## (101)-oriented CuO surface (space group P42/mmc), d_slab = 7.5 Å
LDA results
surface energy: 0.9 J/m²

## TaNO (space group C2/m), (001) surface, 6.4 Å film
PET-MAD-S 1.6+D3(BJ) (machine-learned potential) results
surface energy: 1.4 J/m²

## (010)-oriented ordered W0.5Mo0.5Si2 surface (space group Cmmm), d_slab = 3.9 Å
PBE results
surface energy: 2.3 J/m²

## (100)-oriented LaBC surface (space group I4mm), d_slab = 9.9 Å
r²SCAN+SOC results
remark: doubtful: it includes the strain energy of another functional's geometry
surface energy: 0.9 J/m²

## (010)-oriented TiW2 surface (space group Cmmm), d_slab = 13.5 Å
PBE results
surface energy: 2.7 J/m²

## (100)-oriented HfO2 surface (space group Pca21), d_slab = 5.2 Å
PBE results
remark: doubtful: it includes the strain energy of another functional's geometry
surface energy: 1.1 J/m²

## (11-20)-oriented rosiaite-type CaSb2O6 surface, d_slab = 5.3 Å
r2SCAN results
surface energy: 1.3 J/m²

## CoNi3Si4 (space group P21/m), (001) surface, 7.7 Å film
MACE-MPA-0 (machine-learned potential) results
surface energy: 1.8 J/m²